Computed values

Task: estimate the r2SCAN result for Y5Si4 (P21/c).
Answer: nearest neighbours (Si–Si) 2.45 Å and nearest neighbours (Y–Si) 2.84 Å

Task: estimate the r2SCAN result for Mg$_{5}$NiAg$_{2}$ (Pbam, no. 55).
Answer: nearest neighbours (Mg–Ni) 2.62 Å and nearest neighbours (Mg–Ag) 2.82 Å

Q: What does r2SCAN give for MAX-phase Ti$_{3}$AuC$_{2}$?
A: The nearest neighbours (Ti–C) is 2.08 Å and the nearest neighbours (Ti–Au) is 2.87 Å.

Q: What does r2SCAN give for V$_{3}$Pt$_{5}$ (P4/mmm, no. 123)?
A: The nearest neighbours (V–Pt) is 2.65 Å and the nearest neighbours (Pt–Pt) is 2.72 Å.

Task: estimate the r2SCAN result for RbHg2 (Imma).
Answer: nearest neighbours (Hg–Hg) 3.12 Å and nearest neighbours (Rb–Hg) 3.70 Å

Q: What does r2SCAN give for Mn$_{8}$Ru (I4/mmm, no. 139)?
A: The nearest neighbours (Mn–Mn) is 2.64 Å and the nearest neighbours (Mn–Ru) is 2.64 Å.

Task: estimate the r2SCAN result for Sc$_{2}$Pt$_{4}$GaGe (Amm2, no. 38).
Answer: nearest neighbours (Pt–Ge) 2.52 Å, nearest neighbours (Pt–Ga) 2.54 Å and nearest neighbours (Sc–Pt) 2.86 Å

Task: estimate the r2SCAN result for PrPS$_{4}$ (I4$_{1}$/acd, no. 142).
Answer: nearest neighbours (P–S) 2.04 Å and nearest neighbours (Pr–S) 2.93 Å

Task: estimate the r2SCAN+rVV10 result for C18H26MgN8O10S2 (P-1).
Answer: nearest neighbours (C–S) 1.72 Å and nearest neighbours (Mg–O) 2.04 Å

Task: estimate the r2SCAN+rVV10 result for C$_{16}$H$_{16}$ClNO$_{3}$S (P2$_{1}$, no. 4).
Answer: nearest neighbours (C–H) 1.08 Å, nearest neighbours (C–O) 1.21 Å, nearest neighbours (C–C) 1.34 Å, nearest neighbours (C–N) 1.46 Å, nearest neighbours (C–Cl) 1.74 Å and nearest neighbours (C–S) 1.80 Å

Q: What does r2SCAN give for K$_{2}$Pd(SeO$_{4}$)$_{2}$ (P$\bar{1}$, no. 2)?
A: The nearest neighbours (Se–O) is 1.62 Å, the nearest neighbours (Pd–O) is 2.01 Å and the nearest neighbours (K–O) is 2.68 Å.

Task: estimate the r2SCAN result for Y$_{11}$Sn$_{10}$ (I4/mmm, no. 139).
Answer: nearest neighbours (Sn–Sn) 2.89 Å and nearest neighbours (Y–Sn) 2.92 Å

Q: What does r2SCAN+rVV10 give for RbNaZnTe2 (C2/c)?
A: The nearest neighbours (Zn–Te) is 2.66 Å, the nearest neighbours (Na–Te) is 3.02 Å and the nearest neighbours (Rb–Te) is 3.63 Å.

Task: estimate the r2SCAN result for La$_{2}$NiPd$_{3}$Sb$_{4}$ (P$\bar{4}$m2, no. 115).
Answer: nearest neighbours (Pd–Sb) 2.61 Å, nearest neighbours (Ni–Sb) 2.64 Å and nearest neighbours (La–Ni) 3.39 Å

Q: What does r2SCAN give for ZrTaW (Imma, no. 74)?
A: The nearest neighbours (W–W) is 2.68 Å, the nearest neighbours (Ta–W) is 2.73 Å and the nearest neighbours (Zr–Ta) is 3.17 Å.

Task: estimate the r2SCAN result for Zr3Ir2PdZn3 (P-62m).
Answer: nearest neighbours (Pd–Zn) 2.56 Å, nearest neighbours (Ir–Zn) 2.68 Å and nearest neighbours (Zr–Ir) 2.77 Å

Task: estimate the r2SCAN result for Rb$_{2}$SrPuO$_{6}$ (Fm$\bar{3}$m, no. 225).
Answer: nearest neighbours (Pu–O) 1.96 Å, nearest neighbours (Sr–O) 2.47 Å and nearest neighbours (Rb–O) 3.14 Å

Q: What does r2SCAN give for Ru$_{6}$ZnGa$_{5}$ (Cmmm, no. 65)?
A: The nearest neighbours (Ru–Ga) is 2.58 Å and the nearest neighbours (Ru–Zn) is 2.61 Å.

Task: estimate the r2SCAN+rVV10 result for RbYCuCl$_{5}$ (C2/c, no. 15).
Answer: nearest neighbours (Cu–Cl) 2.30 Å, nearest neighbours (Y–Cl) 2.62 Å and nearest neighbours (Rb–Cl) 3.18 Å

Q: What does r2SCAN+U+rVV10 give for Cs$_{2}$CoPdO$_{4}$ (C2/m, no. 12)?
A: The nearest neighbours (Co–O) is 1.79 Å, the nearest neighbours (Pd–O) is 1.99 Å and the nearest neighbours (Cs–O) is 2.96 Å.

Task: estimate the r2SCAN result for Y4S3 (C2/m).
Answer: nearest neighbours (Y–S) 2.71 Å

Task: estimate the r2SCAN result for Ba$_{2}$InGa$_{4}$Sn$_{3}$ (P$\bar{4}$m2, no. 115).
Answer: nearest neighbours (Ga–Sn) 2.72 Å, nearest neighbours (In–Ga) 2.85 Å and nearest neighbours (Ba–Ga) 3.62 Å

Q: What does r2SCAN give for ordered Sr$_{0.25}$Ca$_{0.75}$Mg$_{2}$ (R3m, no. 160)?
A: The nearest neighbours (Mg–Mg) is 3.11 Å, the nearest neighbours (Ca–Mg) is 3.62 Å and the nearest neighbours (Sr–Mg) is 3.68 Å.

Task: estimate the r2SCAN+rVV10 result for K$_{3}$Mg$_{2}$CdCl$_{9}$ (P$\bar{3}$m1, no. 164).
Answer: nearest neighbours (Mg–Cl) 2.47 Å, nearest neighbours (Cd–Cl) 2.58 Å and nearest neighbours (K–Cl) 3.53 Å